DFT results

Ca$_8$Fe$_6$HgO$_{48}$Si$_{16}$Zn (C2), carriers: electrons | HSE06 with spin-orbit coupling where it matters, over all directions (remark: without spin-orbit coupling) | electron band mass 0.83 m_e
Ga$_4$GeSb$_2$Te (I-42m) | r²SCAN+rVV10 | electron band mass 0.12 m_e
ε-silver vanadium oxide (C2/m) | HSE06 with spin-orbit coupling where it matters | electron band mass 1.72 m_e
Al$_2$GeMgN$_4$ (Pc) | HSE06 with spin-orbit coupling where it matters, over all directions | electron band mass 0.30 m_e